Relaxed structures from a DFT study of Zn at the coincidence interface of Cu(001) with TiN(001)

They can include metastable forms and reference structures, such as a clean host or a free molecule. Learned potentials proposed many of the starting structures, and made any amorphous part.

A slab (Cu105N36Ti36Zn), relaxed in r2SCAN with the first 31 atoms held:
178
Lattice="-7.5849 5.0566 0 -5.0566 -7.5849 0 0 0 35.75" pbc="T T F"
Ti -5.434 -5.484 12.796
N -3.381 -5.057 12.801
Ti -8.009 -3.838 12.8
Ti -3.754 -2.96 12.795
Ti -10.541 -2.147 12.797
Ti -6.322 -1.265 12.835
Ti -2.104 -0.383 12.797
N -0.001 -0.001 12.756
Ti -8.89 0.43 12.795
Ti -4.635 1.309 12.8
N -2.529 1.681 12.799
N -9.263 2.527 12.801
Ti -7.211 2.954 12.796
N -5.06 3.374 12.799
N -5.921 -3.395 12.881
N -8.451 -1.667 12.879
N -4.193 -0.863 12.879
N -6.724 0.865 12.881
Cu -6.232 -3.709 14.977
Cu -8.767 -1.352 14.977
Cu -3.877 -1.178 14.977
Cu -6.413 1.179 14.977
Cu -6.346 -6.317 15.24
Cu -1.272 -1.289 15.243
Cu -11.373 -1.241 15.243
Cu -6.299 3.787 15.24
Cu -8.835 -3.83 15.317
Cu -3.756 -3.778 15.316
Cu -8.888 1.248 15.316
Cu -3.809 1.3 15.317
Cu -6.322 -1.265 15.42
Zn -5.06 3.276 3.704
N -5.481 -5.479 6.498
N -7.999 -3.789 6.504
N -3.796 -2.95 6.502
N -10.539 -2.098 6.503
N -6.322 -1.265 6.511
N -2.108 -0.423 6.498
N -8.85 0.421 6.5
N -4.634 1.251 6.505
N -7.175 2.948 6.502
Ti -7.586 -5.897 6.647
Ti -1.69 -2.53 6.65
Ti -10.954 -0.001 6.65
Ti -0.003 0 6.639
Ti -5.057 3.369 6.623
Ti -5.9 -3.368 6.662
Ti -8.424 -1.688 6.66
Ti -4.221 -0.841 6.662
Ti -6.747 0.837 6.659
N -5.901 -3.369 8.629
N -1.688 -2.528 8.606
N -8.426 -1.687 8.628
N -4.219 -0.841 8.629
N -10.956 -0.003 8.606
N -0.002 0 8.593
N -6.746 0.838 8.627
N -2.529 1.686 8.605
N -5.059 3.369 8.605
Ti -5.478 -5.474 8.655
Ti -8.012 -3.794 8.656
Ti -3.796 -2.948 8.662
Ti -10.531 -2.116 8.652
Ti -6.321 -1.265 8.675
Ti -2.114 -0.421 8.657
Ti -8.85 0.418 8.661
Ti -4.642 1.27 8.655
Ti -7.159 2.946 8.651
Ti -5.903 -3.371 10.73
Ti -1.689 -2.526 10.707
Ti -8.428 -1.686 10.732
Ti -4.217 -0.844 10.732
Ti -10.957 -0.004 10.707
Ti -0.001 -0.001 10.709
Ti -6.741 0.841 10.73
Ti -2.529 1.686 10.707
Ti -5.06 3.37 10.709
N -5.477 -5.478 10.764
N -8.005 -3.791 10.774
N -3.796 -2.949 10.773
N -10.535 -2.11 10.764
N -6.323 -1.265 10.804
N -2.111 -0.419 10.765
N -8.848 0.419 10.773
N -4.639 1.261 10.775
N -7.169 2.948 10.764
Cu -7.554 -5.036 16.999
Cu -5.082 -5.043 16.962
Cu -7.584 -2.554 16.998
Cu -10.1 -2.506 16.962
Cu -5.034 -2.526 16.999
Cu -2.552 -2.497 17.001
Cu -10.094 -0.032 17.002
Cu -7.612 -0.004 16.998
Cu -5.062 0.024 17.001
Cu -2.546 -0.024 16.963
Cu -0.003 -0.001 16.988
Cu -7.564 2.513 16.961
Cu -5.091 2.505 17.001
Cu -6.326 -6.327 18.77
Cu -8.862 -3.797 18.777
Cu -6.314 -3.789 18.788
Cu -3.792 -3.806 18.777
Cu -11.386 -1.263 18.768
Cu -8.847 -1.276 18.787
Cu -6.324 -1.266 18.783
Cu -3.798 -1.256 18.79
Cu -1.261 -1.269 18.771
Cu -8.855 1.276 18.778
Cu -6.335 1.259 18.79
Cu -3.782 1.268 18.779
Cu -6.32 3.797 18.77
Cu -7.584 -5.055 20.573
Cu -5.06 -5.065 20.569
Cu -10.123 -2.525 20.569
Cu -7.59 -2.535 20.576
Cu -5.053 -2.533 20.573
Cu -2.534 -2.53 20.573
Cu -10.114 -0.005 20.569
Cu -7.597 -0.001 20.573
Cu -5.059 0.005 20.57
Cu -2.522 -0.004 20.57
Cu -0.001 0.001 20.568
Cu -7.585 2.534 20.573
Cu -5.061 2.527 20.57
Cu -6.325 -1.265 22.345
Cu -6.321 -6.323 22.364
Cu -8.857 -3.793 22.354
Cu -6.32 -3.795 22.359
Cu -3.794 -3.801 22.361
Cu -11.382 -1.264 22.364
Cu -8.856 -1.268 22.365
Cu -3.796 -1.264 22.355
Cu -1.264 -1.265 22.357
Cu -8.855 1.265 22.355
Cu -6.326 1.264 22.355
Cu -3.791 1.263 22.351
Cu -6.323 3.795 22.363
Cu -7.593 -5.054 24.145
Cu -7.583 -2.532 24.145
Cu -5.06 -2.526 24.142
Cu -2.531 -2.526 24.145
Cu -7.587 -0.003 24.142
Cu -5.061 -0.001 24.141
Cu -2.534 -0.001 24.144
Cu -7.59 2.523 24.147
Cu -5.06 2.523 24.143
Cu -5.062 -5.056 24.155
Cu -10.115 -2.531 24.156
Cu -10.113 0 24.154
Cu -0.005 -0.003 24.156
Cu -6.327 -6.32 25.942
Cu -8.858 -3.789 25.946
Cu -6.32 -3.797 25.946
Cu -3.795 -3.793 25.943
Cu -11.381 -1.265 25.939
Cu -8.85 -1.268 25.943
Cu -6.323 -1.266 25.939
Cu -3.796 -1.263 25.939
Cu -1.264 -1.262 25.945
Cu -8.857 1.258 25.946
Cu -6.327 1.259 25.939
Cu -3.797 1.264 25.938
Cu -6.324 3.789 25.943
Cu -7.603 -5.056 27.676
Cu -5.088 -5.033 27.706
Cu -10.091 -2.554 27.707
Cu -7.574 -2.532 27.676
Cu -5.055 -2.519 27.675
Cu -2.53 -2.516 27.676
Cu -10.094 0.025 27.706
Cu -7.579 -0.006 27.676
Cu -5.061 -0.001 27.674
Cu -2.542 0.003 27.677
Cu -0.028 -0.028 27.704
Cu -7.591 2.514 27.677
Cu -5.066 2.515 27.674
Cu -11.385 -1.266 29.241

A slab (Cu104N36Ti36Zn), relaxed in r2SCAN with the first 31 atoms held:
177
Lattice="-7.5849 5.0566 0 -5.0566 -7.5849 0 0 0 35.75" pbc="T T F"
Ti -5.434 -5.484 12.796
N -3.381 -5.057 12.801
Ti -8.009 -3.838 12.8
Ti -3.754 -2.96 12.795
Ti -10.541 -2.147 12.797
Ti -6.322 -1.265 12.835
Ti -2.104 -0.383 12.797
N -0.001 -0.001 12.756
Ti -8.89 0.43 12.795
Ti -4.635 1.309 12.8
N -2.529 1.681 12.799
N -9.263 2.527 12.801
Ti -7.211 2.954 12.796
N -5.06 3.374 12.799
N -5.921 -3.395 12.881
N -8.451 -1.667 12.879
N -4.193 -0.863 12.879
N -6.724 0.865 12.881
Cu -6.232 -3.709 14.977
Cu -8.767 -1.352 14.977
Cu -3.877 -1.178 14.977
Cu -6.413 1.179 14.977
Cu -6.346 -6.317 15.24
Cu -1.272 -1.289 15.243
Cu -11.373 -1.241 15.243
Cu -6.299 3.787 15.24
Cu -8.835 -3.83 15.317
Cu -3.756 -3.778 15.316
Cu -8.888 1.248 15.316
Cu -3.809 1.3 15.317
Cu -6.322 -1.265 15.42
N -5.481 -5.481 6.497
N -8.008 -3.792 6.499
N -3.796 -2.951 6.499
N -10.537 -2.108 6.498
N -6.323 -1.266 6.511
N -2.108 -0.424 6.498
N -8.85 0.42 6.499
N -4.637 1.261 6.5
N -7.164 2.949 6.497
Ti -1.691 -2.531 6.649
Ti -10.955 -0.001 6.649
Ti -0.002 -0.002 6.641
Ti -2.531 1.687 6.649
Ti -5.058 3.366 6.649
Ti -5.899 -3.369 6.661
Ti -8.425 -1.69 6.661
Ti -4.22 -0.842 6.662
Ti -6.746 0.837 6.661
N -5.9 -3.369 8.628
N -1.689 -2.529 8.605
N -8.426 -1.688 8.629
N -4.219 -0.843 8.629
N -10.956 -0.002 8.605
N -0.002 -0.001 8.594
N -6.745 0.838 8.629
N -2.53 1.686 8.606
N -5.059 3.368 8.606
Ti -5.478 -5.475 8.656
Ti -8.005 -3.792 8.66
Ti -3.796 -2.948 8.66
Ti -10.532 -2.11 8.656
Ti -6.323 -1.266 8.675
Ti -2.114 -0.422 8.656
Ti -8.849 0.417 8.66
Ti -4.64 1.261 8.66
Ti -7.167 2.944 8.656
Ti -5.904 -3.371 10.73
Ti -1.688 -2.526 10.706
Ti -8.428 -1.686 10.731
Ti -4.217 -0.845 10.731
Ti -10.957 -0.005 10.706
Ti -0.002 -0.001 10.709
Ti -6.742 0.841 10.73
Ti -2.529 1.685 10.707
Ti -5.06 3.369 10.707
N -5.477 -5.478 10.764
N -8.006 -3.792 10.775
N -3.797 -2.949 10.774
N -10.535 -2.111 10.765
N -6.323 -1.265 10.804
N -2.111 -0.42 10.765
N -8.849 0.419 10.773
N -4.639 1.261 10.776
N -7.169 2.947 10.764
Cu -7.555 -5.038 17
Cu -5.082 -5.045 16.961
Cu -7.584 -2.556 16.997
Cu -10.101 -2.509 16.962
Cu -5.035 -2.529 16.999
Cu -2.552 -2.499 17.001
Cu -10.094 -0.034 17.001
Cu -7.613 -0.006 16.998
Cu -5.062 0.022 17.001
Cu -2.546 -0.026 16.962
Cu -0.003 -0.003 16.988
Cu -7.564 2.511 16.96
Cu -5.092 2.503 17
Cu -6.326 -6.332 18.771
Cu -8.864 -3.801 18.777
Cu -6.315 -3.794 18.788
Cu -3.793 -3.81 18.776
Cu -11.387 -1.267 18.768
Cu -8.849 -1.28 18.786
Cu -6.325 -1.271 18.782
Cu -3.799 -1.259 18.79
Cu -1.261 -1.273 18.771
Cu -8.856 1.272 18.777
Cu -6.336 1.255 18.789
Cu -3.783 1.263 18.779
Cu -6.321 3.794 18.77
Cu -7.585 -5.061 20.573
Cu -5.061 -5.071 20.57
Cu -10.125 -2.531 20.569
Cu -7.592 -2.541 20.574
Cu -5.054 -2.539 20.572
Cu -2.536 -2.536 20.57
Cu -10.116 -0.011 20.569
Cu -7.598 -0.007 20.571
Cu -5.061 -0.001 20.569
Cu -2.524 -0.01 20.571
Cu -7.586 2.528 20.571
Cu -5.063 2.521 20.569
Cu -7.587 5.051 20.57
Cu -6.326 -1.272 22.343
Cu -6.324 -6.33 22.365
Cu -8.859 -3.8 22.353
Cu -6.323 -3.8 22.358
Cu -3.795 -3.806 22.358
Cu -11.382 -1.272 22.366
Cu -8.855 -1.276 22.363
Cu -3.799 -1.272 22.354
Cu -1.267 -1.275 22.357
Cu -8.857 1.257 22.353
Cu -6.329 1.257 22.354
Cu -3.795 1.256 22.351
Cu -6.324 3.785 22.362
Cu -7.602 -5.056 24.145
Cu -7.583 -2.539 24.147
Cu -5.061 -2.531 24.144
Cu -2.534 -2.537 24.148
Cu -7.588 -0.012 24.142
Cu -5.066 -0.008 24.142
Cu -2.542 -0.016 24.143
Cu -7.595 2.511 24.148
Cu -5.065 2.515 24.145
Cu -5.058 -5.057 24.151
Cu -10.113 -2.542 24.155
Cu -10.112 -0.009 24.153
Cu -7.586 5.036 24.153
Cu -3.796 -3.803 25.95
Cu -11.365 -1.275 25.941
Cu -8.846 -1.279 25.947
Cu -6.323 -1.269 25.943
Cu -3.8 -1.272 25.946
Cu -8.862 1.241 25.95
Cu -6.336 1.251 25.943
Cu -3.816 1.255 25.948
Cu -6.326 3.778 25.949
Zn -6.328 -6.33 25.959
Cu -8.861 -3.797 25.953
Cu -6.319 -3.791 25.956
Cu -1.267 -1.287 25.956
Cu -7.617 -5.056 27.7
Cu -5.081 -5.027 27.731
Cu -10.087 -2.564 27.716
Cu -7.573 -2.536 27.687
Cu -5.056 -2.518 27.687
Cu -2.534 -2.535 27.686
Cu -10.091 0.01 27.715
Cu -7.582 -0.018 27.685
Cu -5.07 -0.004 27.684
Cu -2.555 -0.019 27.701
Cu -7.599 2.495 27.688
Cu -5.077 2.509 27.685
Cu -7.606 5.002 27.728
Cu -11.382 -1.278 29.255

A slab (Cu105N36Ti36Zn), relaxed in r2SCAN with the first 31 atoms held:
178
Lattice="-7.5849 5.0566 0 -5.0566 -7.5849 0 0 0 35.75" pbc="T T F"
Ti -5.434 -5.484 12.796
N -3.381 -5.057 12.801
Ti -8.009 -3.838 12.8
Ti -3.754 -2.96 12.795
Ti -10.541 -2.147 12.797
Ti -6.322 -1.265 12.835
Ti -2.104 -0.383 12.797
N -0.001 -0.001 12.756
Ti -8.89 0.43 12.795
Ti -4.635 1.309 12.8
N -2.529 1.681 12.799
N -9.263 2.527 12.801
Ti -7.211 2.954 12.796
N -5.06 3.374 12.799
N -5.921 -3.395 12.881
N -8.451 -1.667 12.879
N -4.193 -0.863 12.879
N -6.724 0.865 12.881
Cu -6.232 -3.709 14.977
Cu -8.767 -1.352 14.977
Cu -3.877 -1.178 14.977
Cu -6.413 1.179 14.977
Cu -6.346 -6.317 15.24
Cu -1.272 -1.289 15.243
Cu -11.373 -1.241 15.243
Cu -6.299 3.787 15.24
Cu -8.835 -3.83 15.317
Cu -3.756 -3.778 15.316
Cu -8.888 1.248 15.316
Cu -3.809 1.3 15.317
Cu -6.322 -1.265 15.42
Zn -7.556 4.959 3.694
N -5.483 -5.47 6.502
N -8.008 -3.791 6.499
N -3.796 -2.95 6.499
N -10.527 -2.104 6.503
N -6.323 -1.265 6.513
N -2.118 -0.424 6.503
N -8.849 0.421 6.5
N -4.637 1.261 6.5
N -7.162 2.939 6.502
Ti -7.589 -5.896 6.647
Ti -1.692 -2.531 6.647
Ti -10.954 0.001 6.647
Ti -0.002 0 6.614
Ti -5.056 3.366 6.647
Ti -5.899 -3.368 6.662
Ti -8.426 -1.689 6.662
Ti -4.22 -0.841 6.663
Ti -6.746 0.839 6.662
N -3.371 -5.058 8.604
N -5.9 -3.37 8.629
N -1.69 -2.529 8.604
N -8.428 -1.688 8.629
N -4.218 -0.842 8.629
N -0.002 0 8.593
N -6.746 0.84 8.629
N -2.53 1.687 8.605
N -5.059 3.369 8.605
Ti -5.477 -5.482 8.651
Ti -8.005 -3.791 8.66
Ti -3.797 -2.947 8.661
Ti -10.54 -2.111 8.651
Ti -6.323 -1.265 8.676
Ti -2.105 -0.419 8.652
Ti -8.848 0.417 8.661
Ti -4.641 1.262 8.661
Ti -7.169 2.953 8.65
Ti -5.904 -3.37 10.73
Ti -1.688 -2.525 10.706
Ti -8.427 -1.685 10.732
Ti -4.218 -0.844 10.732
Ti -10.957 -0.005 10.706
Ti -0.002 -0.001 10.71
Ti -6.742 0.84 10.73
Ti -2.528 1.685 10.707
Ti -5.061 3.37 10.707
N -5.477 -5.477 10.763
N -8.006 -3.791 10.775
N -3.796 -2.949 10.773
N -10.534 -2.11 10.764
N -6.323 -1.265 10.803
N -2.111 -0.42 10.765
N -8.849 0.419 10.773
N -4.639 1.262 10.776
N -7.169 2.947 10.763
Cu -7.554 -5.035 16.999
Cu -5.082 -5.043 16.962
Cu -7.584 -2.554 16.998
Cu -10.1 -2.506 16.962
Cu -5.034 -2.526 16.999
Cu -2.552 -2.497 17.001
Cu -10.094 -0.032 17.002
Cu -7.612 -0.004 16.998
Cu -5.062 0.024 17.001
Cu -2.546 -0.024 16.963
Cu -0.003 -0.001 16.988
Cu -7.564 2.513 16.961
Cu -5.091 2.505 17.001
Cu -6.326 -6.327 18.77
Cu -8.862 -3.797 18.777
Cu -6.313 -3.789 18.788
Cu -3.792 -3.805 18.776
Cu -11.385 -1.262 18.768
Cu -8.847 -1.276 18.787
Cu -6.324 -1.266 18.783
Cu -3.798 -1.255 18.79
Cu -1.26 -1.269 18.771
Cu -8.855 1.276 18.777
Cu -6.335 1.259 18.79
Cu -3.782 1.268 18.779
Cu -6.32 3.798 18.77
Cu -7.584 -5.055 20.573
Cu -5.06 -5.064 20.569
Cu -10.123 -2.525 20.569
Cu -7.59 -2.535 20.576
Cu -5.053 -2.533 20.573
Cu -2.534 -2.53 20.573
Cu -10.114 -0.005 20.569
Cu -7.597 -0.001 20.573
Cu -5.059 0.005 20.57
Cu -2.522 -0.003 20.57
Cu -0.001 0.001 20.568
Cu -7.584 2.535 20.573
Cu -5.061 2.527 20.57
Cu -6.325 -1.265 22.345
Cu -6.321 -6.322 22.363
Cu -8.857 -3.792 22.355
Cu -6.32 -3.795 22.359
Cu -3.794 -3.8 22.361
Cu -11.381 -1.264 22.364
Cu -8.855 -1.268 22.365
Cu -3.796 -1.264 22.355
Cu -1.264 -1.265 22.357
Cu -8.855 1.265 22.355
Cu -6.325 1.264 22.355
Cu -3.791 1.263 22.351
Cu -6.323 3.796 22.363
Cu -7.592 -5.054 24.145
Cu -7.583 -2.532 24.145
Cu -5.059 -2.526 24.142
Cu -2.531 -2.526 24.145
Cu -7.586 -0.002 24.142
Cu -5.061 -0.001 24.141
Cu -2.534 -0.001 24.144
Cu -7.59 2.524 24.147
Cu -5.06 2.523 24.143
Cu -5.062 -5.056 24.155
Cu -10.115 -2.531 24.156
Cu -10.113 0 24.154
Cu -0.005 -0.002 24.156
Cu -6.327 -6.32 25.942
Cu -8.858 -3.789 25.946
Cu -6.319 -3.797 25.946
Cu -3.795 -3.793 25.943
Cu -11.381 -1.264 25.939
Cu -8.85 -1.267 25.943
Cu -6.322 -1.266 25.939
Cu -3.796 -1.262 25.939
Cu -1.264 -1.262 25.945
Cu -8.857 1.259 25.946
Cu -6.326 1.26 25.939
Cu -3.797 1.264 25.938
Cu -6.324 3.79 25.943
Cu -7.602 -5.055 27.676
Cu -5.088 -5.033 27.706
Cu -10.091 -2.554 27.707
Cu -7.574 -2.532 27.676
Cu -5.055 -2.518 27.675
Cu -2.53 -2.515 27.676
Cu -10.093 0.025 27.706
Cu -7.578 -0.006 27.676
Cu -5.06 -0.001 27.674
Cu -2.542 0.003 27.677
Cu -0.028 -0.028 27.704
Cu -7.591 2.514 27.677
Cu -5.066 2.516 27.674
Cu -11.385 -1.266 29.241

A slab (Cu105N36Ti36Zn), relaxed in r2SCAN with the first 31 atoms held:
178
Lattice="-7.5849 5.0566 0 -5.0566 -7.5849 0 0 0 35.75" pbc="T T F"
Ti -5.434 -5.484 12.796
N -3.381 -5.057 12.801
Ti -8.009 -3.838 12.8
Ti -3.754 -2.96 12.795
Ti -10.541 -2.147 12.797
Ti -6.322 -1.265 12.835
Ti -2.104 -0.383 12.797
N -0.001 -0.001 12.756
Ti -8.89 0.43 12.795
Ti -4.635 1.309 12.8
N -2.529 1.681 12.799
N -9.263 2.527 12.801
Ti -7.211 2.954 12.796
N -5.06 3.374 12.799
N -5.921 -3.395 12.881
N -8.451 -1.667 12.879
N -4.193 -0.863 12.879
N -6.724 0.865 12.881
Cu -6.232 -3.709 14.977
Cu -8.767 -1.352 14.977
Cu -3.877 -1.178 14.977
Cu -6.413 1.179 14.977
Cu -6.346 -6.317 15.24
Cu -1.272 -1.289 15.243
Cu -11.373 -1.241 15.243
Cu -6.299 3.787 15.24
Cu -8.835 -3.83 15.317
Cu -3.756 -3.778 15.316
Cu -8.888 1.248 15.316
Cu -3.809 1.3 15.317
Cu -6.322 -1.265 15.42
Zn -6.571 0.916 3.725
N -5.481 -5.48 6.501
N -8.008 -3.792 6.499
N -3.796 -2.951 6.499
N -10.538 -2.107 6.498
N -6.321 -1.274 6.515
N -2.108 -0.422 6.499
N -8.858 0.419 6.503
N -4.626 1.264 6.505
N -7.167 2.96 6.502
Ti -1.692 -2.529 6.647
Ti -10.954 0 6.65
Ti -0.002 -0.002 6.642
Ti -6.748 0.836 6.635
Ti -5.057 3.369 6.647
Ti -5.899 -3.367 6.662
Ti -8.426 -1.69 6.66
Ti -4.219 -0.843 6.659
Ti -2.531 1.688 6.65
N -5.9 -3.368 8.629
N -1.69 -2.528 8.605
N -8.427 -1.688 8.628
N -4.219 -0.843 8.628
N -10.955 -0.002 8.606
N -0.002 -0.002 8.595
N -6.746 0.838 8.627
N -2.53 1.686 8.607
N -5.059 3.369 8.605
Ti -5.478 -5.474 8.657
Ti -8.005 -3.793 8.661
Ti -3.796 -2.948 8.661
Ti -10.533 -2.11 8.656
Ti -6.324 -1.259 8.67
Ti -2.113 -0.421 8.657
Ti -8.843 0.419 8.656
Ti -4.648 1.261 8.655
Ti -7.166 2.937 8.651
Ti -5.904 -3.371 10.731
Ti -1.688 -2.527 10.706
Ti -8.428 -1.685 10.731
Ti -4.218 -0.844 10.731
Ti -10.957 -0.005 10.707
Ti -0.002 -0.001 10.71
Ti -6.742 0.841 10.732
Ti -2.528 1.686 10.708
Ti -5.06 3.369 10.707
N -5.477 -5.478 10.764
N -8.006 -3.791 10.775
N -3.796 -2.949 10.773
N -10.534 -2.111 10.765
N -6.323 -1.265 10.803
N -2.111 -0.42 10.765
N -8.849 0.419 10.773
N -4.639 1.261 10.775
N -7.169 2.948 10.763
Cu -7.554 -5.035 16.999
Cu -5.082 -5.043 16.962
Cu -7.584 -2.554 16.998
Cu -10.1 -2.506 16.962
Cu -5.034 -2.526 16.999
Cu -2.552 -2.497 17.001
Cu -10.094 -0.032 17.002
Cu -7.612 -0.004 16.998
Cu -5.062 0.024 17.001
Cu -2.545 -0.024 16.963
Cu -0.002 -0.001 16.988
Cu -7.564 2.513 16.961
Cu -5.091 2.505 17.001
Cu -6.325 -6.327 18.77
Cu -8.862 -3.797 18.777
Cu -6.313 -3.789 18.788
Cu -3.791 -3.805 18.777
Cu -11.385 -1.262 18.768
Cu -8.847 -1.276 18.787
Cu -6.324 -1.266 18.783
Cu -3.798 -1.255 18.79
Cu -1.26 -1.269 18.771
Cu -8.855 1.277 18.778
Cu -6.335 1.26 18.79
Cu -3.782 1.268 18.779
Cu -6.32 3.798 18.77
Cu -7.583 -5.054 20.573
Cu -5.06 -5.064 20.569
Cu -10.123 -2.524 20.569
Cu -7.59 -2.535 20.576
Cu -5.053 -2.533 20.573
Cu -2.534 -2.529 20.573
Cu -10.114 -0.004 20.569
Cu -7.597 0 20.573
Cu -5.059 0.005 20.57
Cu -2.522 -0.003 20.57
Cu -0.001 0.001 20.569
Cu -7.584 2.535 20.573
Cu -5.061 2.528 20.57
Cu -6.325 -1.264 22.345
Cu -6.321 -6.322 22.364
Cu -8.857 -3.792 22.355
Cu -6.32 -3.794 22.359
Cu -3.794 -3.8 22.361
Cu -11.381 -1.264 22.364
Cu -8.855 -1.268 22.365
Cu -3.796 -1.263 22.355
Cu -1.264 -1.264 22.357
Cu -8.854 1.266 22.355
Cu -6.325 1.265 22.355
Cu -3.79 1.264 22.351
Cu -6.323 3.796 22.364
Cu -7.592 -5.053 24.145
Cu -7.583 -2.531 24.145
Cu -5.059 -2.525 24.142
Cu -2.531 -2.525 24.145
Cu -7.586 -0.002 24.142
Cu -5.061 0 24.141
Cu -2.533 -0.001 24.144
Cu -7.59 2.524 24.147
Cu -5.059 2.524 24.143
Cu -5.061 -5.055 24.156
Cu -10.115 -2.53 24.156
Cu -10.113 0.001 24.155
Cu -0.004 -0.002 24.156
Cu -6.326 -6.319 25.942
Cu -8.857 -3.788 25.946
Cu -6.319 -3.796 25.946
Cu -3.795 -3.792 25.943
Cu -11.381 -1.264 25.939
Cu -8.85 -1.267 25.943
Cu -6.322 -1.265 25.939
Cu -3.795 -1.262 25.939
Cu -1.263 -1.261 25.945
Cu -8.857 1.259 25.946
Cu -6.326 1.26 25.939
Cu -3.797 1.265 25.938
Cu -6.324 3.79 25.943
Cu -7.602 -5.055 27.676
Cu -5.087 -5.032 27.706
Cu -10.091 -2.553 27.707
Cu -7.574 -2.531 27.676
Cu -5.054 -2.518 27.676
Cu -2.529 -2.515 27.676
Cu -10.093 0.026 27.707
Cu -7.578 -0.005 27.676
Cu -5.06 0 27.674
Cu -2.542 0.004 27.677
Cu -0.028 -0.027 27.704
Cu -7.59 2.515 27.677
Cu -5.065 2.516 27.674
Cu -11.384 -1.265 29.241
